Calculations on a threefold-coordinated Si atom (O_3≡Si•) near the interface of SiO₂ on polar 4H-SiC faces (4.6 Å into the amorphous SiO2 from interface 1, the Si face, (0001), of 4H-SiC against SiO2, total charge 0, reaction: Si-F + H2O → Si-OH + HF) with RPBE (remark: one path at one site in one model; not checked against measurements) yield an initial-state energy EIS referenced to the isolated neutral passivated dangling bond and H₂O(g) of 0.39 eV and an EFS relative to isolated neutral passivated site + H₂O(g) of 0.59 eV.